First-principles data

ScGeO2(BO3) (Cc) was studied in DFT-r2SCAN, where its density equals 4.32 g/cm³, its energy above competing phases equals 126 meV/atom and its cohesive energy equals 6.14 eV/atom.
AlBBe3Mn (No. 160) was studied in DFT-r2SCAN, where its density equals 3.87 g/cm³, its cohesive energy equals 4.20 eV/atom and its states at Fermi level equals 0.208 per eV per atom.
Within DFT-r2SCAN, N2TiY2 (No. 139) is found to have a density of 5.37 g/cm³, an energy above competing phases of 68 meV/atom, a cohesive energy of 6.04 eV/atom and a states at Fermi level of 0.45 per eV per atom.
Within DFT-r2SCAN, MgMn2Ti4 (No. 139) is found to have a density of 4.50 g/cm³, an energy above competing phases of 73 meV/atom, a cohesive energy of 3.84 eV/atom and a states at Fermi level of 0.75 per eV per atom.